| Formula | Symmetry | System | Functional | Remark | Result |
|---|---|---|---|---|---|
| luberoite (Pt5Se4) | - | r2SCAN structure, axes b < a < c | DFT (PBEsol) | - | ρ·λ (constant-MFP model, with ρ taken as 3/Tr σ) 23.6 ×10⁻¹⁶ Ω m² |
| acid ionization of [In(NH3)3(H2O)3]³⁺ in water to H⁺ and the conjugate base [In(NH3)3(OH)(H2O)2]²⁺ | - | - | ωB97M-V/C-PCM//B3LYP-D4 with no outer waters and a literature proton hydration energy | the same calculation in ωB97M-V/SMD missed its lab check | −log₁₀ Ka (T = 25 °C) -3.1 |
| (Zn, Sn)-codoped w-GaN with Zn on 12.5% and Sn on 12.5% of cation sites | - | stress-free, one quasi-random Ga36Zn6Sn6N48 cell | r2SCAN+rVV10 | - | mean Bader charge on Ga atoms 1.66 e; mean Bader charge on Sn atoms 2.03 e; mean Bader charge on Zn atoms 1.12 e; mean Bader charge on N atoms -1.64 e |
| reaction Rh(CH2CHCHCH2)(Cp)* + H* → Rh(CH2CHCHCH2)* + CpH* on Rh(211) | - | - | r2SCAN+rVV10//rev-vdW-DF2 | the same calculation in rev-vdW-DF2 missed its lab check; the path may rise further; only an estimate, as no saddle converged; the slab's lower magnetic state isn't used | activation barrier with respect to the separately adsorbed reactants 2.09 eV |
| Pb3Zr5Si | #193 | r2SCAN structure | HSE06 hybrid DFT | - | ρ₀λ product along a (constant mean free path approximation) 29.2 ×10⁻¹⁶ Ω m²; ρ₀λ product along c (constant mean free path approximation) 16.1 ×10⁻¹⁶ Ω m²; ρ·λ (constant-MFP model, with ρ taken as 3/Tr σ) 23.0 ×10⁻¹⁶ Ω m² |
| a-Si3N4 slab terminated by NH2 (4.3 nm⁻²) and NH (4.3 nm⁻²) | - | reaction [CH3O3S]* + MoCl5 → Cl* + [CH3O3S]MoCl4 at a full inhibitor layer of methanesulfonic acid (bound by MeSO3H + NH2* → CH3SO3* + NH3; 3.4 per nm²), 1.16 nm² cell, gas at 10 Pa | transition-state theory on HSE06-D3(BJ)//r2SCAN+rVV10 | not checked against measurements; its edge-sharing tetrahedra may be unusually reactive; one patch of a glass that a learned potential made; the slab has a lower form; with estimated vibrations | base-10 logarithm of the unimolecular rate constant from the adsorbed state in s⁻¹ at 400 °C -4.6 |
| beta-AlNi | - | lithium-for-aluminum substitution | RPBE | not checked against measurements | relaxation volume -1.2 Å^3; strain derivative of the formation energy under tensile biaxial strain in the (001) plane 8 meV/%; strain coefficient of the formation energy for uniaxial stress along [100], tension positive 2 meV/% |
| hydrogenated a-SiCN containing 21 atom % H (Si46N32C26H28 supercell) | - | one CH4 molecule, at one cell's lowest site, centred 2.19 Å from the nearest atom of the undisturbed glass, closest contact H to H 2.01 Å, at rest | r2SCAN+rVV10 | the glass is a bond-switching model; for the intact gas, which may also react with the glass | Bader charge q_mol of the molecule -0.01 e; max. bond length (molecule) 1.097 Å; maximum atomic displacement of the glass 0.06 Å; deformation energy of the glass 0.01 eV |
| Mn diffusion along the coincidence interface of Cu(111) with β-Si3N4(0001) | - | matched at 9:1 surface cells, rotated by 0°, Si3N4 strained by -0.3% and -0.3% | DFT (PBEsol) | the same calculation in r2SCAN missed its lab check; an idealized interface | energy penalty for substitutional occupancy by Mn relative to its most stable state there 0.00 eV; excess energy of the Mn_Cu–V_Cu defect complex over the most favorable Mn state there 0.63 eV; ΔE of the Mn interstitial or interstitialcy vs. the most stable Mn configuration there 0.34 eV |
| bare Si(100) in the p(2×2) buckled-dimer reconstruction | - | Mo atom (in Cl2MoO; bonded to O and 2 Cl, and to Si of the surface) of reacted MoOCl4 (split into Cl2MoO (on Si) and 2 × Cl (on Si)), coverage 0.85 per nm² | r2SCAN ΔSCF on r2SCAN+rVV10 geometries | not checked against measurements; other products may be lower; less sure for a transition metal in a compound | initial-state part of the Mo 3d5/2 shift (relative to Mo bonded to O and 4 Cl in gaseous MoOCl4) -3.03 eV |
| the gas-phase dissociative electron attachment e⁻ + GeMe3(SiCl3) → GeMe3 + SiCl3⁻ | - | - | PBE0-D3(BJ)//ωB97X-D3(BJ) | not checked against measurements | thermochemical reaction threshold ΔE(0 K) 0.48 eV |
| methylated a-SiO2 (SiOCH model) with 2.8 Si-CH3 and 1.4 OH per nm² | - | reaction [C4H12NSi]* + RuCpEt(CO)2 → [C4H12NSi]Ru(C5H5)Et(CO)* + CO (RuCpEt(CO)2 = dicarbonyl(cyclopentadienyl)(ethyl)ruthenium) at a full inhibitor layer of bis(dimethylamino)dimethylsilane (bound by SiMe2(NMe2)2 + H* → SiC4H12N* + C2H7N; 0.7 per nm²), 1.45 nm² cell | r2SCAN+rVV10 | not checked against measurements; from a constrained structure, not a true saddle; one patch of a glass that a learned potential made; the slab may have a lower form | apparent activation energy relative to the separated reactants 1.87 eV; activation energy Ea referenced to the adsorbed state 2.53 eV |